According to transition-state theory on optB88-vdW//r2SCAN+rVV10, Mo(CO)6 adsorbed on a full inhibitor layer of pyridine (bound by pyridine → C5H4N* + ½ H2; 4.5 per nm²) on clean TiN(100) (at a gas pressure of 10 Pa, in a 1.78 nm² simulation cell) (remark: not checked against measurements; its electronic state is in doubt; with estimated vibrations) has a log10 of the equilibrium fractional coverage by the intact molecule, ignoring reactions (250 °C) of -7.7.